| formula | space group | case | method | result | experiment |
|---|---|---|---|---|---|
| NbTi₃Si₄ | No. 47 | - | PBEsol | V/N 14.5 Å^3/atom | - |
| PtCuAl₂ | No. 4 | applied [100]–[010] shear of +2.4% | SevenNet-0 (machine-learned potential) | ΔE vs. the undeformed cell 0.775 meV atom⁻¹; stress in shear 0.702 GPa | - |
| 4H-SiC | P63mc | started as P63mc | HSE06@PBE | calculated band-gap energy 3.19 eV | band gap 3.26 eV (4H, 300 K) |
| Zr2Ge2TeO | P4mm | at 10 GPa | MACE-MPA-0 (machine-learned potential) | V/N 17.4 Å^3/atom | - |
| CdGeI₄ | No. 6 | uniaxial ε_[010] = -2.25%, ε_⊥ = 0 | HSE06@PBE | calculated E_g (direct) 2.913 eV | - |
| Cd3Mg4O7 | Imm2 | - | HSE03 | calculated band-gap energy 2.42 eV | - |
| tetragonal SrHfO3 | I4/mcm | -2.25% biaxial strain in the (001) plane | HSEsol | calculated band-gap energy 5.66 eV | unstrained SrHfO3 (cubic perovskite, Pm-3m): band gap 6.1 eV |
| TiCrC₂ | No. 166 | - | PET-OMat-S (machine-learned potential) | bulk modulus K 230 GPa | - |